1. pristine Cu(111), surface Cu atom (bonded to 9 Cu, and to Cl of the adsorbate; 0.1 Å above the adsorbate-free surface's top heavy atom; one of 3 alike) beside intact adsorbed Al2Cl6, coverage = 1.14/nm2: PBEsol ΔSCF on r2SCAN+rVV10 geometries (remark: its lab check passed, but had no case like this; partly dissociated, with a bond stretched by over 18%; at best metastable, as a reacted form is lower) Cu 2p3/2 core-level binding energy relative to EF (calibrated against one experimental peak) 932.58 eV, binding energy offset of the copper 2p3/2 photoemission peak from the substrate's own peak -0.23 eV